Simulation summary

1. Cd1 Cs1 F6 Mo1 (#74): r2SCAN+U electron density-of-states effective mass 0.60 m₀, effective density of states in the conduction band at room temperature 1.2e+19 cm⁻³, energy offset of the next same-spin conduction band 1.11 eV, density of states effective mass of holes 21 m₀, valence band effective density of states N_v at room temperature 2.4e+21 cm⁻³, separation of the two highest valence bands in the VBM spin channel 0.20 eV
2. C2 Eu1 K2 O6 (#166): r²SCAN electron density-of-states effective mass 0.45 m₀, effective density of states in the conduction band at room temperature 7.5e+18 cm⁻³, energy offset of the next same-spin conduction band 1.12 eV, spin splitting between the conduction band edges 0.28 eV, density of states effective mass of holes 30 m₀, valence band effective density of states N_v at room temperature 4.1e+21 cm⁻³
3. Cs2KCuF6 double perovskite: r²SCAN electron density-of-states effective mass 30 m₀, effective density of states in the conduction band at room temperature 4.1e+21 cm⁻³, energy offset of the next same-spin conduction band 0.00 eV, density of states effective mass of holes 38 m₀, valence band effective density of states N_v at room temperature 5.8e+21 cm⁻³, separation of the two highest valence bands in the VBM spin channel 0.00 eV
4. C13H14Cl2CoN2 (#44): r2SCAN+rVV10 electron density-of-states effective mass 19 m₀, effective density of states in the conduction band at room temperature 2e+21 cm⁻³, energy offset of the next same-spin conduction band 0.01 eV, m_h 1.7 m₀, density of states effective mass of holes 3.5 m₀, valence band effective density of states N_v at room temperature 1.7e+20 cm⁻³
5. Ba1 Bi1 S3 (#19): r2SCAN+rVV10 electron density-of-states effective mass 2.5 m₀, effective density of states in the conduction band at room temperature 1e+20 cm⁻³, energy separation between the two lowest conduction bands 0.00 eV, m_h 1.6 m₀, density of states effective mass of holes 2.6 m₀, valence band effective density of states N_v at room temperature 1e+20 cm⁻³
6. Cs1 Cu1 Mg1 S2 (#67): r2SCAN+rVV10 electron density-of-states effective mass 0.42 m₀, effective density of states in the conduction band at room temperature 6.9e+18 cm⁻³, energy separation between the two lowest conduction bands 0.64 eV, m_h 1.5 m₀, density of states effective mass of holes 2.7 m₀, valence band effective density of states N_v at room temperature 1.1e+20 cm⁻³
7. Cd1 Na2 O1 Te1 (#123): r²SCAN electron density-of-states effective mass 0.18 m₀, effective density of states in the conduction band at room temperature 1.9e+18 cm⁻³, m_h 1.0 m₀, density of states effective mass of holes 4.3 m₀, valence band effective density of states N_v at room temperature 2.2e+20 cm⁻³, energy separation between the two highest valence bands 0.09 eV
8. C14H14O2Se2 (P-1): r2SCAN+rVV10 electron density-of-states effective mass 3.6 m₀, effective density of states in the conduction band at room temperature 1.7e+20 cm⁻³, energy separation between the two lowest conduction bands 0.33 eV, m_h 3.8 m₀, density of states effective mass of holes 4.8 m₀, valence band effective density of states N_v at room temperature 2.6e+20 cm⁻³
9. Na1 P1 Sr1 (#189): r2SCAN+rVV10 electron density-of-states effective mass 0.45 m₀, effective density of states in the conduction band at room temperature 7.5e+18 cm⁻³, energy separation between the two lowest conduction bands 0.16 eV, m_h 0.52 m₀, density of states effective mass of holes 0.75 m₀, valence band effective density of states N_v at room temperature 1.6e+19 cm⁻³
10. Rb3UF7 (Cm): r2SCAN+U electron density-of-states effective mass 26 m₀, effective density of states in the conduction band at room temperature 3.2e+21 cm⁻³, energy offset of the next same-spin conduction band 0.13 eV, spin splitting between the conduction band edges 0.86 eV, density of states effective mass of holes 28 m₀, valence band effective density of states N_v at room temperature 3.8e+21 cm⁻³
11. C22H42 (#2): r2SCAN+rVV10 electron density-of-states effective mass 3.7 m₀, effective density of states in the conduction band at room temperature 1.8e+20 cm⁻³, energy separation between the two lowest conduction bands 0.13 eV, m_h 5.9 m₀, density of states effective mass of holes 5.7 m₀, valence band effective density of states N_v at room temperature 3.5e+20 cm⁻³
12. Ca1 Cl12 Cs4 Mn3 (#229): r2SCAN+U+rVV10 electron density-of-states effective mass 3.8 m₀, effective density of states in the conduction band at room temperature 1.9e+20 cm⁻³, energy offset of the next same-spin conduction band 0.00 eV, m_h 2.6 m₀, density of states effective mass of holes 5.4 m₀, valence band effective density of states N_v at room temperature 3.2e+20 cm⁻³
13. O3 Pb1 Rb4 (#61): r²SCAN electron density-of-states effective mass 1.6 m₀, effective density of states in the conduction band at room temperature 4.9e+19 cm⁻³, energy separation between the two lowest conduction bands 0.00 eV, m_h 4.5 m₀, density of states effective mass of holes 3.8 m₀, valence band effective density of states N_v at room temperature 1.9e+20 cm⁻³
14. Cu2 S1 Se1 Te1 Zr1 (#12): r²SCAN electron density-of-states effective mass 0.64 m₀, effective density of states in the conduction band at room temperature 1.3e+19 cm⁻³, energy separation between the two lowest conduction bands 0.54 eV, m_h 0.48 m₀, density of states effective mass of holes 0.74 m₀, valence band effective density of states N_v at room temperature 1.6e+19 cm⁻³
15. LiCaPdF6 (P42nm): r²SCAN electron density-of-states effective mass 6.6 m₀, effective density of states in the conduction band at room temperature 4.3e+20 cm⁻³, energy offset of the next same-spin conduction band 0.00 eV, spin splitting between the conduction band edges 0.55 eV, density of states effective mass of holes 32 m₀, valence band effective density of states N_v at room temperature 4.6e+21 cm⁻³
16. B2 C4 Ca9 Cl8 (#63): r²SCAN electron density-of-states effective mass 0.84 m₀, effective density of states in the conduction band at room temperature 1.9e+19 cm⁻³, energy separation between the two lowest conduction bands 0.20 eV, m_h 7.5 m₀, density of states effective mass of holes 8.4 m₀, valence band effective density of states N_v at room temperature 6.1e+20 cm⁻³
17. FePa2GeO8 (Cmmm): r2SCAN+U electron density-of-states effective mass 9.5 m₀, effective density of states in the conduction band at room temperature 7.3e+20 cm⁻³, energy offset of the next same-spin conduction band 0.01 eV, density of states effective mass of holes 20 m₀, valence band effective density of states N_v at room temperature 2.2e+21 cm⁻³, separation of the two highest valence bands in the VBM spin channel 0.48 eV
18. ordered Cd0.2Zn0.8S (#156): r²SCAN electron density-of-states effective mass 0.25 m₀, effective density of states in the conduction band at room temperature 3.2e+18 cm⁻³, energy separation between the two lowest conduction bands 0.42 eV, m_h 1.4 m₀, density of states effective mass of holes 1.8 m₀, valence band effective density of states N_v at room temperature 6.1e+19 cm⁻³
19. Ce3 N8 Np1 Sr4 (#166): r²SCAN electron density-of-states effective mass 4.6 m₀, effective density of states in the conduction band at room temperature 2.5e+20 cm⁻³, energy offset of the next same-spin conduction band 0.00 eV, spin splitting between the conduction band edges 0.06 eV, m_h 9.3 m₀, density of states effective mass of holes 7.9 m₀
20. C8H14ClNO (#4): r2SCAN+rVV10 electron density-of-states effective mass 5.2 m₀, effective density of states in the conduction band at room temperature 3e+20 cm⁻³, energy separation between the two lowest conduction bands 0.01 eV, m_h 3.2 m₀, density of states effective mass of holes 3.9 m₀, valence band effective density of states N_v at room temperature 2e+20 cm⁻³
21. F7 O5 V4 (#1): r2SCAN+U electron density-of-states effective mass 3.3 m₀, effective density of states in the conduction band at room temperature 1.5e+20 cm⁻³, energy offset of the next same-spin conduction band 0.22 eV, spin splitting between the conduction band edges 0.32 eV, m_h 17 m₀, density of states effective mass of holes 16 m₀
22. B1 Ba2 Br1 O3 (#164): r²SCAN electron density-of-states effective mass 0.53 m₀, effective density of states in the conduction band at room temperature 9.8e+18 cm⁻³, energy separation between the two lowest conduction bands 0.93 eV, m_h 1.9 m₀, density of states effective mass of holes 2.8 m₀, valence band effective density of states N_v at room temperature 1.2e+20 cm⁻³
23. Cs2Pt(CN)4Cl2 (C2/c): r²SCAN electron density-of-states effective mass 3.3 m₀, effective density of states in the conduction band at room temperature 1.5e+20 cm⁻³, energy separation between the two lowest conduction bands 0.01 eV, m_h 8.9 m₀, density of states effective mass of holes 10 m₀, valence band effective density of states N_v at room temperature 8e+20 cm⁻³
24. BaTcO4I (C2/m): r2SCAN+rVV10 electron density-of-states effective mass 9.8 m₀, effective density of states in the conduction band at room temperature 7.7e+20 cm⁻³, energy separation between the two lowest conduction bands 0.01 eV, m_h 1.8 m₀, density of states effective mass of holes 7.6 m₀, valence band effective density of states N_v at room temperature 5.3e+20 cm⁻³
25. MnUF6·3H2O (C2/c): r2SCAN+U electron density-of-states effective mass 24 m₀, effective density of states in the conduction band at room temperature 2.9e+21 cm⁻³, energy offset of the next same-spin conduction band 0.00 eV, spin splitting between the conduction band edges 1.03 eV, m_h 24 m₀, density of states effective mass of holes 11 m₀
26. La7TcBr12 (R-3): r2SCAN+rVV10 electron density-of-states effective mass 2.1 m₀, effective density of states in the conduction band at room temperature 7.4e+19 cm⁻³, energy offset of the next same-spin conduction band 0.10 eV, m_h 0.64 m₀, density of states effective mass of holes 2.6 m₀, valence band effective density of states N_v at room temperature 1.1e+20 cm⁻³
27. Cs1 F10 Sc3 (#51): r²SCAN electron density-of-states effective mass 2.4 m₀, effective density of states in the conduction band at room temperature 9.2e+19 cm⁻³, energy separation between the two lowest conduction bands 0.09 eV, m_h 4.4 m₀, density of states effective mass of holes 11 m₀, valence band effective density of states N_v at room temperature 8.8e+20 cm⁻³
28. Cs1 Sm1 Te2 (#166): r2SCAN+rVV10 electron density-of-states effective mass 1.2 m₀, effective density of states in the conduction band at room temperature 3.3e+19 cm⁻³, energy separation between the two lowest conduction bands 2.02 eV, m_h 0.54 m₀, density of states effective mass of holes 1.1 m₀, valence band effective density of states N_v at room temperature 2.9e+19 cm⁻³
29. Cl1 F1 I1 U1 (#160): r2SCAN+rVV10 electron density-of-states effective mass 1.9 m₀, effective density of states in the conduction band at room temperature 6.5e+19 cm⁻³, energy offset of the next same-spin conduction band 0.09 eV, density of states effective mass of holes 33 m₀, valence band effective density of states N_v at room temperature 4.7e+21 cm⁻³, separation of the two highest valence bands in the VBM spin channel 0.00 eV
30. Li4Mn3Cr(PO4)4 (Pm): r2SCAN+U electron density-of-states effective mass 5.0 m₀, effective density of states in the conduction band at room temperature 2.8e+20 cm⁻³, energy offset of the next same-spin conduction band 0.68 eV, spin splitting between the conduction band edges 0.66 eV, m_h 3.4 m₀, density of states effective mass of holes 4.9 m₀
31. UP2O8Cl (C2/m): r²SCAN electron density-of-states effective mass 7.2 m₀, effective density of states in the conduction band at room temperature 4.9e+20 cm⁻³, energy offset of the next same-spin conduction band 0.04 eV, density of states effective mass of holes 25 m₀, valence band effective density of states N_v at room temperature 3.2e+21 cm⁻³, separation of the two highest valence bands in the VBM spin channel 0.01 eV
32. Cu1 O8 Se2 Sr1 (#2): r²SCAN electron density-of-states effective mass 22 m₀, effective density of states in the conduction band at room temperature 2.6e+21 cm⁻³, energy offset of the next same-spin conduction band 1.64 eV, m_h 22 m₀, density of states effective mass of holes 13 m₀, valence band effective density of states N_v at room temperature 1.1e+21 cm⁻³